| compound | case | method | remark | result |
|---|---|---|---|---|
| clean Cu(111) | reaction C2H2N3* + H2O → triazole + OH* at a full inhibitor layer of 1,2,4-triazole (bound by triazole → C2H2N3* + ½ H2; 5.4 per nm²), 1.48 nm² surface unit cell, gas-phase pressure of 10 Pa | transition-state theory on r2SCAN+rVV10 | this method missed its lab check on layers' densities and losses; an upper limit; from a constrained structure, not a true saddle; with estimated vibrations | log10 of the reaction probability per collision (250 °C) -4.3 |
| amorphous HfO2 with 6.7×10¹⁴ OH/cm² | reaction O-H* + HfCl4 → O-HfCl3* + HCl at a full inhibitor layer of butyl(dimethylamino)dimethylsilane (bound by SiMe2(nBu)(NMe2) + H* → SiC6H15* + C2H7N; 2.5 per nm²), supercell area of 1.19 nm² | ωB97M-V//r2SCAN+rVV10 | not checked against measurements; one patch of a glass that a learned potential made; other bonds change too | reaction energy (from the separated reactants to the adsorbed products) 0.02 eV |
| amorphous SiO2 with 4.1×10¹⁴ OH/cm² | reaction C6H15Si* + H2 → C6H16Si + H* at a full inhibitor layer of butyl(dimethylamino)dimethylsilane (bound by SiMe2(nBu)(NMe2) + H* → SiC6H15* + C2H7N; 2.1 per nm²), supercell area of 1.45 nm² | r2SCAN+rVV10 | this method missed its lab check on layers' densities and losses; one patch of a glass that a learned potential made; the slab has a lower form | activation barrier (from the adsorbed state) 2.53 eV; transition-state energy (relative to the separated reactants) 2.49 eV; reaction energy (from the separated reactants to the adsorbed products) 1.21 eV; reaction energy (from the separated reactants to the separated products) 1.74 eV; desorption energy of the gaseous product 0.53 eV |
| bare W(110) | reaction C4H12NSi* → CH3* + C3H9NSi* at a full inhibitor layer of bis(dimethylamino)dimethylsilane (bound by SiMe2(NMe2)2 → SiC4H12N* + C2H6N*; 1.3 per nm²), 1.48 nm² cell | rev-vdW-DF2//r2SCAN+rVV10 | r2SCAN+rVV10 missed its lab check on layers' densities and losses; the products may lie far above their lowest places | reaction energy (to the adsorbed products) 0.46 eV |
| TiN(111) with a full monolayer of O at the next-layer N lattice sites and 1/3 ML H bonded to O | reaction O-H* + Ru(cymene)(chd) → O-Ru(chd)(cymene·H)* (Ru(cymene)(chd) = (1,3-cyclohexadiene)(p-cymene)ruthenium), 0.93 nm² surface unit cell, gas-phase pressure of 10 Pa | transition-state theory on rev-vdW-DF2//r2SCAN+rVV10 | this method missed its lab check on sticking probabilities; crowded by its periodic images; from a constrained structure, not a true saddle; with estimated vibrations | log10 of the rate constant of the reaction from the adsorbed state in s⁻¹ (250 °C) 1.0 |
| clean Ru(0001) | reaction Ru(EtCp)2 → C14H17Ru* + H* (by C-H scission; Ru(EtCp)2 = bis(ethylcyclopentadienyl)ruthenium) at a full inhibitor layer of phenylphosphonic acid (bound by PhPO3H2 → PC6H6O3* + ½ H2; 1.9 per nm²), 1.57 nm² surface unit cell, gas-phase pressure of 10 Pa | transition-state theory on r2SCAN+rVV10 | not checked against measurements; with estimated vibrations | Arrhenius activation energy of the reaction from the adsorbed state (250 °C) 1.79 eV; log10 of the prefactor of the reaction from the adsorbed state in s⁻¹ (250 °C) 12.8; log10 of the rate constant of the reaction from the adsorbed state in s⁻¹ (250 °C) -4.4; log10 of the reverse rate constant in s⁻¹ (250 °C) 10.5; log10 of the reaction probability per collision (250 °C) -11.8 |